Formula & Case & Method & Remark & Calculated HOMO–LUMO gap of the product cell at Γ [eV] \\
\hline
HfSiO$_4$ glass & reaction Si-O + NH3 → Si-NH2 + H-O of one molecule with one Si-O bond, one bond chosen as representative, 1.62 Å long, coordination 4 O at the attacked Si and 2 Si at the leaving O, angle at that O 133° & PBE0-D3(BJ) on r2SCAN+rVV10 geometries & a learned potential made the glass; the search may have missed a lower form & 6.51 \\